DFT results

GGA-PBEsol predicts that NdCoSi3 [I4mm] has a lattice constant a of 4.043 Å, a lattice constant c of 9.541 Å, a density of 6.121 g/cm³ and a mean distance to the nearest neighbour of 2.372 Å.